Simulation summary

According to mBEEF, BaHfBi₂O₈ (C2/m) has an atomic volume of 16 Å³ per atom.
At the PET-MAD-S 1.6 (machine-learned potential) level, PbBi2S4 (Cmcm) shows a ΔE_f of -0.5 eV/atom.
At the DFT-HSE06 level, GeSiO3 (Pm-3m) shows an atomic volume of 9 Å³ per atom.
At the DFT-r2SCAN level, Ga₃In₄As₄Sb₃ (R3m) (pressure: 4 GPa) shows a lattice parameter along the a axis of 4.240 angstrom, a c-axis lattice parameter of 72.66 angstrom, a ρ of 5.872 g/cm3, a mean NN distance of 2.517 angstrom, a minimum first-shell distance around Sb of 2.597 angstrom and a distance from Sb to its farthest first-shell neighbor of 2.773 angstrom.
At the WC level, Sc3Ni2Cu (P-3m1) (-2.4% biaxial strain in the (0001) plane) shows a DOS within ~0.4 eV of E_F of 0.714 states/eV per atom.
At the MACE-MPA-0 (machine-learned potential) level, MgSc₂TiO (P4/mmm) shows a compression modulus of 98 GPa.
At the DFT-r2SCAN level, fergusonite LuNbO₄ shows an atomic volume of 12 Å³ per atom.
According to PBEsol+DMFT, Cu4O3 (I41/amd) (+1.5% uniaxial strain along [100]) has a highest long-lived on-site d-electron moment in the paramagnetic (PM) phase of 0.845 Bohr magnetons and a largest instantaneous d-electron local moment of 0.947 Bohr magnetons.